formula  system  theory  remark  result
amorphous InGaZnO4 with 6.9 × 10¹⁴ OH groups/cm²  reaction O-H* + InCl3 → O-InCl2* + HCl (first ligand exchange), slab area 1.16 nm² per cell  HSE06-D3(BJ)//r2SCAN+rVV10  not checked against measurements; one patch of a glass that a learned potential made  reactant Ead (negative for exothermic adsorption) -2.24 eV; reaction energy with reactants and products at infinite separation -0.65 eV; energy of the separated products relative to the separated reactants for the best site identified -0.98 eV; reaction energy from isolated reactants to adsorbed products (before desorption) -0.98 eV; desorption energy E_des of the gaseous product 0.33 eV
EtSH adsorbed on α-cristobalite SiO2(101) with 4.9 F per nm²  undissociated, 0.61 molecules/nm²  RPBE-D3//r2SCAN+rVV10  not checked against measurements  E_ads (negative for stable adsorption) -0.33 eV